Q: What does LDA give for In3AlZn2O8 (R-3m, No. 166) (remark: doubtful: it includes the strain energy of another functional's geometry)?
A: The energy of mixing ΔE_mix (reference states: ZnAl2O4 and ZnIn2O4, both in space group Fd-3m) is 50.76 meV atom⁻¹.